Ta3B2 (P4/mbm) | DFT (PBEsol) | bulk modulus 278 GPa